Calculated properties

fourfold vacancy in HfO2 at Δμ(O) = −2 eV; VASP (PBEsol, Makov-Payne) (remark: Fermi level 2 eV below the conduction edge); formation energy of the defect 3.55 eV